First-principles data

VSn$_{2}$S$_{5}$Se (P3m1, no. 156), constrained to the ZrSn$_{2}$S$_{5}$Se lattice; rVV10; mean distance to the nearest neighbour: 2.590 Å; mean distance from the V site to its 6 nearest neighbours: 2.545 Å
Ba$_{2}$MgAl$_{7}$ (P$\bar{4}$m2, no. 115), constrained to the Ba$_{2}$ZnAl$_{7}$ lattice; DFT-r2SCAN; mean distance to the nearest neighbour: 2.841 Å; mean distance from the Mg site to its 4 nearest neighbours: 2.756 Å
Zr3S4Te2 (P-3m1), +1% biaxial strain in the (0001) plane, other dimensions held; r2SCAN+rVV10; mean distance to the nearest neighbour: 2.648 Å; shortest distance from Te to its first shell of neighbours: 2.913 Å; longest distance from Te to its first shell of neighbours: 2.913 Å
SnInPSe (P3m1, no. 156), constrained to the SnInAsSe lattice; r2SCAN+D3(BJ); mean distance to the nearest neighbour: 2.616 Å; mean distance from the P site to its 3 nearest neighbours: 2.582 Å
SrNb2Cu2 (I4/mmm), on the lattice of SrNb2Ir2; DFT-r2SCAN; mean distance to the nearest neighbour: 2.705 Å; mean distance from the Cu site to its 5 nearest neighbours: 2.612 Å
VGa (Cmcm, no. 63), (001)-plane biaxial strain: +1.5%, cell clamped out of plane; DFT-r2SCAN; mean distance to the nearest neighbour: 2.553 Å; shortest distance from V to its first shell of neighbours: 2.556 Å; longest distance from V to its first shell of neighbours: 2.900 Å
Hf$_{3}$TiCN$_{3}$ (P4/mmm, no. 123), constrained to the Hf$_{3}$ZrCN$_{3}$ lattice; DFT-r2SCAN; mean distance to the nearest neighbour: 2.242 Å; mean distance from the Ti site to its 6 nearest neighbours: 2.290 Å
Heusler FeCo$_{2}$Ge, +2.4% strain along [110], no Poisson relaxation; DFT-r2SCAN; mean distance to the nearest neighbour: 2.469 Å; shortest distance from Ge to its first shell of neighbours: 2.469 Å; longest distance from Ge to its first shell of neighbours: 2.510 Å
TlGaPAs (R3m, no. 160), constrained to the InGaPAs lattice; DFT-r2SCAN; mean distance to the nearest neighbour: 2.440 Å; mean distance from the Tl site to its 4 nearest neighbours: 2.581 Å
Ti3N4 (R-3m), on the lattice of Hf3N4; DFT-r2SCAN; mean distance to the nearest neighbour: 2.109 Å; mean distance from the Ti site to its first shell of neighbours: 2.131 Å
2H-tungsten(IV) selenide (P6$_{3}$/mmc, no. 194), shear strain of +1.2% between the [11$\bar{2}$0] and [1$\bar{1}$00] directions; HSE06+D3; mean distance to the nearest neighbour: 2.510 Å; shortest distance from Se to its first shell of neighbours: 2.510 Å; longest distance from Se to its first shell of neighbours: 2.519 Å
Ti$_{3}$Pt (Pm$\bar{3}$n, no. 223), (111)-plane biaxial strain: +2%, cell clamped out of plane; DFT-r2SCAN; mean distance to the nearest neighbour: 2.614 Å; shortest distance from Pt to its first shell of neighbours: 2.821 Å; longest distance from Pt to its first shell of neighbours: 2.869 Å